Calculated properties

formula; space group; system; method; remark; result
3C-carborundum; F-43m; H-P pair (H_i–P_Si), 3C polytype, charge +1, spin 1/2, about C3v symmetry, nucleus: C with 1 P at 1.77 Å and 3 Si at 1.92 Å, 1.77 Å from the atom with the most spin, mean of 3 alike; r²SCAN on HSE06 geometries; this charge is never the stable one; net spin on the atom (in its Voronoi cell) 0.039 electrons
outward hopping of atomic fluorine at Si-terminated tetragonal WSi2(112); -; F coverage 4.8 atoms/nm² (4 per cell), most weakly bound atom moving from its most stable subsurface site (depth ≤ 2.15 Å) to its most stable surface site, the rest staying adsorbed; BEEF-vdW + harmonic transition-state theory on rescaled rev-vdW-DF2 geometries and vibrations; "not checked against measurements; a host atom moved far off its site; the saddle leads to a state with another adatom moved"; "log10 of the rate constant in s⁻¹ (200 °C) 3.2; log10 of the rate constant in s⁻¹ (300 °C) 4.9; log10 of the rate constant in s⁻¹ (400 °C) 6.1"
amorphous InGaZnO4 with a low mass density of 5.53 g cm⁻³; -; "O atom (neighbours Ga at 1.85 Å (which has 5 O), In at 2.10 Å (4 O), In at 2.11 Å (5 O); 2.75 Å from the defect) at an O vacancy holding one H (charge 0; as H on metal; the missing O was bonded to 2 In and 1 Ga; nearest metals In at 1.7 Å, In at 2.1 Å, Ga at 2.9 Å, Zn at 3.0 Å and Ga at 3.1 Å)"; DFT-r2SCAN; "not checked against measurements; a learned potential made the glass; it may ionize in a larger cell; this form is never the stable one in HSE06"; "isotropic ¹⁷O hyperfine coupling -49.0 MHz; principal ¹⁷O hyperfine value (smallest in size) -38.4 MHz; principal ¹⁷O hyperfine value (middle in size) -38.5 MHz; principal ¹⁷O hyperfine value (largest in size) -70.2 MHz"
zinc-blende indium monophosphide; F-43m; Si-Mg pair (Si_In–Mg_In), charge 0, Cs symmetry, local vibrational mode: the 2nd highest of 12 found about its light atoms; HSE06 at r²SCAN's lattice; further local modes may be missing; harmonic wavenumber (64-site cell, one k-point) 417 cm-1
reaction Ru(CH2CHCHCH2)(PhEt)* → Ru(CH2CHCHCH2)* + PhEt* on Ru(0001) precovered with 7.5 H per nm²; -; 1.59 nm² cell, PhEt: ethylbenzene; rev-vdW-DF2; -; "Ru-C distance in the transition state (breaking bond) 2.95 Å; magnitude of the transition state's imaginary frequency (rigid slab) 64 cm-1"
amorphous indium gallium zinc oxide with an atomic ratio of In:Ga:Zn = 2:1:3; -; O atom (neighbours Zn at 1.94 Å (which has 5 O), Zn at 1.94 Å (4 O), In at 2.15 Å (6 O), In at 2.28 Å (5 O)), melt-quench model no. 4, without defects, 1 eV smearing, energy calibration from the experimental ZnO peak position; r²SCAN with half a core hole; "not checked against measurements; a learned potential made the glass"; "peak cross-section of the O K-edge absorption (1st of 2 peaks) 0.74 Mb; peak cross-section of the O K-edge absorption (2nd of 2 peaks) 1.15 Mb"
Ge(100)-(2×1), with one H on each dimer atom; -; ordered monolayer of the alkene C8H7F9 (Ge-H* + R-CH=CH2 → Ge-CH2CH2R*, R = 1H,1H,2H,2H-perfluorohexyl), 3.13 molecules per nm², 2 per cell; BEEF-vdW on rev-vdW-DF2 geometries; "this kind of calculation missed its lab check; such changes were mostly too negative"; change in work function on coating (the step in the vacuum level, with no band bending) 0.06 eV
monoclinic zirconium(IV) oxide; P21/c; O-Hf pair (O_i–Hf_Zr), charge +1, spin 1/2, about C1 symmetry, nucleus: Zr with 8 O at 2.07 to 2.58 Å, 2.58 Å from the atom with the most spin; r²SCAN on HSE06 geometries; "this charge is never the stable one; the isotropic part is numerically unsure by about 3 MHz; the isotropic part lacks core polarization; in a test radical the isotropic part was over 25% off the all-electron value"; isotropic ⁹¹Zr hyperfine coupling a 2.95 MHz
aluminum vacancy near the interface of (0001)-oriented Al0.25Ga0.75N with Al2O3; -; 0.8 Å deep in Al0.25Ga0.75N from interface 1, the Ga-polar (0001) face of Al0.25Ga0.75N in contact with Al2O3, coordinated by 3 N and 1 O; DFT-HSE06; "one site in one model; this method missed its lab check"; "vertical level above valence band of Al0.25Ga0.75N (charge -1 to -2) 2.56 eV; relaxation energy after the vertical transition (charge -1 to -2) 0.71 eV; vertical level above valence band of Al0.25Ga0.75N (charge -2 to -1) 1.18 eV; relaxation energy after the vertical transition (charge -2 to -1) 0.67 eV; mass-weighted displacement ΔQ between the charge states (-1/-2) 2.0 amu^½ Å"
uncharged 180° domain wall in an NbOI2-type monolayer of NbOClBr (Cl and Br on alternate bridges, with the metals paired across Cl); -; started within a pair of chains, two walls per 4 cells; DFT (LDA); "not checked against measurements; the wall may be at a saddle, and functionals differ widely"; "wall energy (negative if stripes are preferred) 0.08 meV/Å; peak polar displacement between the walls as a share of the uniform layer's 0.86"
SiO2 on a Si(001) substrate; -; Si dangling bond (backed by three Si, a centre of the Pb family) near the interface, 0.9 Å into the Si from interface 1, total charge 0, reaction: Si• + H2 → Si-H + H; DFT-HSE06; "one path at one site in one model; the released atom ends up bonded, not free; the products have a lower arrangement; this method missed its lab check"; "reverse barrier 0.40 eV; reaction energy (final less initial state) 0.11 eV"
reaction Al(Me-amd)(C2H5)2* → Al(C2H5)2* + Me-amd* on Al/Cu-terminated θ-CuAl2(101); -; Me-amd: N,N'-dimethylacetamidinate; optB88-vdW//rev-vdW-DF2; "the same calculation in rev-vdW-DF2 missed its lab check; the top lies below the separated reactants or products"; "activation barrier from the adsorbed reactant 0.19 eV; energy of the transition state relative to the gas-phase reactant -1.39 eV"
titanium disilicide; Cmcm; Ta diffusing by the vacancy mechanism, replacing titanium, paired with a titanium vacancy, with a < c < b; DFT-r2SCAN; -; "Bader charge of Ta (at the transition state) 0.98 e; magnetic moment of Ta (at the transition state) 0 μB; relaxation volume (at the transition state) 12.6 Å³; shortest Ta-Si distance (at the transition state) 2.59 Å; shortest Ta-Ti distance (at the transition state) 3.36 Å"
α-cristobalite SiO2(101) surface with 4.9 single silanol groups per nm²; -; "C atom (in C2H6GaN; bonded to 3 H and N; one of 2 alike) of the adsorbed product of the step O-Ga(NMe2)2* + H → O-Ga(NMe2)* + HNMe2 (earlier: Ga(NMe2)3 monomer binds at O-H and loses NMe2 as HNMe2), adsorbed at a surface density of 0.61 × 10¹⁴ per cm²"; r²SCAN ΔSCF on r²SCAN+rVV10 geometries; "not checked against measurements; the product may have lower forms"; "core-level C 1s binding-energy shift (relative to C bonded to 3 H and N in gaseous Ga(NMe2)3) 0.18 eV; initial-state part of the C 1s shift (relative to C bonded to 3 H and N in gaseous Ga(NMe2)3) 0.82 eV; final-state (screening) part of the C 1s shift (relative to C bonded to 3 H and N in gaseous Ga(NMe2)3) -0.64 eV"
amorphous In-Ga-Zn oxide (In:Ga:Zn = 2:3:1); -; "O atom (neighbours Zn at 1.91 Å (which has 4 O), In at 2.09 Å (5 O), In at 2.11 Å (5 O); 2.46 Å from the defect) at an O vacancy (charge 0; the missing O was bonded to 2 In and 1 Ga; nearest metals Ga at 1.5 Å, In at 1.7 Å, In at 2.5 Å, Ga at 2.8 Å and Zn at 3.1 Å)"; DFT-r2SCAN; "not checked against measurements; a learned potential made the glass; with the core hole its sign may differ"; "initial-state O 1s binding-energy shift (relative to its element's mean in the defect-free film) 0.20 eV; initial-state O 1s binding-energy shift (relative to the same atom without the defect) 0.57 eV"
gaseous Sc(NH2)3; -; name: triamidoscandium; binary-encounter-Bethe (BEB) theory on G0W0 levels//ωB97X-D3(BJ); not checked against measurements; "peak total electron-impact ionization cross section 13.1 Å²; electron energy at the peak of the ionization cross section 74 eV"